| Crystal | Space group | System | Method | Result |
|---|---|---|---|---|
| KNaAl2Te4 | #97 | - | vdW-DF-cx | bulk modulus 25 GPa |
| NbCrN2 | #123 | -1.5% strain applied along the [100] axis | HSE06 hybrid DFT | net moment 0.6 μB per atom |